SrCu2O4 [I41/a] by SevenNet-0 (machine-learned potential) (remark: without LO-TO splitting) => highest zone-center phonon 586 cm⁻¹
Ti$_2$Ag$_5$ intermetallic [R$\bar{3}$m, #166] by MACE-MPA-0 (machine-learned potential) (remark: without LO-TO splitting) => highest zone-center phonon 256 cm⁻¹
C$_5$H$_5$NSe$_3$ [P$\bar{1}$, #2], on the lattice of C5H5NTe3 by PET-OMat-S+D3(BJ) (machine-learned potential) (remark: without LO-TO splitting) => highest zone-center phonon 3080 cm⁻¹
NbNiSi [Imma] by SevenNet-0 (machine-learned potential) (remark: without LO-TO splitting) => highest zone-center phonon 408 cm⁻¹
Al6 N5 Sb1 [R3, #146] by vdW-DF2 (remark: without LO-TO splitting) => highest zone-center phonon 625 cm⁻¹
CoAu$_5$In$_2$Bi$_2$ intermetallic [P3m1, #156] by PET-OMat-S (machine-learned potential) (remark: without LO-TO splitting) => highest zone-center phonon 134 cm⁻¹
H8 Si1 [I$\bar{4}$m2, #119], at 1 GPa by LDA (remark: without LO-TO splitting) => highest zone-center phonon 4052 cm⁻¹
barium bismuth arsenide Ba$_3$BiAs$_4$ [Immm, #71] by HISS (remark: without LO-TO splitting) => highest zone-center phonon 255 cm⁻¹
alpha-tetrathiafulvalene (C$_6$H$_4$S$_4$), at 8 GPa by rVV10 (remark: without LO-TO splitting) => highest zone-center phonon 3192 cm⁻¹
TiRhCuSn intermetallic [F$\bar{4}$3m, #216] by HSE (remark: without LO-TO splitting) => highest zone-center phonon 218 cm⁻¹
FeCo$_4$Sn intermetallic [C2/m, #12] by MACE-MPA-0 (machine-learned potential) (remark: without LO-TO splitting) => highest zone-center phonon 222 cm⁻¹
AgCdCO$_3$H [P$\bar{6}$m2, #187] by SevenNet-0+D3(BJ) (machine-learned potential) (remark: without LO-TO splitting) => highest zone-center phonon 1922 cm⁻¹